formula; space group; case; theory; remark; result
cubic diamond (C); -; vanadium substitutional, charge state -1, 2 unpaired electrons, free-carrier scattering neglected; HSE06 (partly with r²SCAN force constants) + T-matrix and Boltzmann transport; "the same calculation in r2SCAN missed its lab check on dopants that give free carriers; leaves out scattering by the defect's spin or reorientation; rough, as it's largely extrapolated to long waves; from a small supercell, whose images affect the defect strongly"; phonon thermal conductivity at 300 K and a defect density of 1 × 10²¹ cm⁻³ 184 W/(m K)
InGaZnO4; P2/m; Tc on Ga's site, Ga and Zn ordered in rows, charge +2, spin 1, about Cs symmetry, nucleus: Tc with 5 O at 1.78 to 2.10 Å, part of the defect and with the most spin; HSE06; "transition-metal guests' couplings missed their lab check; the orbital term is left out, and may be large"; "isotropic ⁹⁹Tc hyperfine coupling a -324 MHz; axial ⁹⁹Tc hyperfine coupling b (A∥ = a + 2b) 65.6 MHz"
AlSb; F-43m; slip by 1/2[1-10] on (111), in the shuffle set, under 2% compressive biaxial strain in the plane; PBEsol on r²SCAN geometries; not checked against measurements; unstable stacking fault energy γ_usf with in-plane relaxation also allowed 665 mJ/m²
monoclinic HfO2; -; S-for-O substitution, O site surrounded by 3 Hf atoms averaging 2.08 Å away, m_tot(q = +6) = 0 μB, m_tot(q = +5) = 1 μB, q = +6 not in its ground-state configuration; DD-r²SCAN; "it has rearranged away from the named sites; the same atoms are lower as another defect; one charge is never the lowest (negative U); an unsure charge correction"; "(6+/5+) CTL above the VBM 1.41 eV; (6+/5+) CTL below the CBM 5.17 eV"
dissociative electron attachment to gas-phase OsO2F yielding F⁻ and OsO2; -; -; r²SCAN-D4//ωB97X-D3(BJ); not checked against measurements; thermodynamic threshold (T = 0 K) 1.88 eV
MoOBr* → MoO* + Br* on Mo(110); -; -; optB88-vdW//rev-vdW-DF2; the same calculation in rev-vdW-DF2 missed its lab check; Ea from the adsorbed reactant 0.32 eV
molybdenite (MoS2); P63/mmc, No. 194; interstitial Zn atom; r²SCAN+rVV10 with HSE06 band edges; a lower state may be missing; "zero-phonon line (ZPL) for hole capture at q = 0 0.86 eV; reorganization energy for hole capture by the q = 0 defect 0.03 eV; 300 K emission peak width (FWHM) for capture of a VBM hole by the 0 charge state 0.09 eV"
the gas-phase reaction CH3CH2SH + SiCl(OSiH3)3 → HCl + Si(OSiH3)3(SCH2CH3); -; "second reactant: a molecular model of a chloride; surface modeled: silica"; PBE0-D3(BJ)//ωB97X-D3(BJ); not checked against measurements; Δ‡H at 298 K (singlet PES, referenced to separated reactants) 88.3 kJ/mol